Calculated properties

Crystal, Case, Theory, Remark, (+2/+1) charge transition level above the VBM of amorphous In3GaZn2O8 [eV]
interstitial gallium near the interface between amorphous HfO2 and the underlying amorphous In3GaZn2O8, "3.5 Å into the amorphous HfO2 from interface 1, bonded to 5 O at charge +3, bonded to 1 Hf + 3 O at charge +1", HISS, one site in one model; a metastable level in HSE06; not converged with the cell's size; the same calculation in HSE06 missed its lab check, 2.84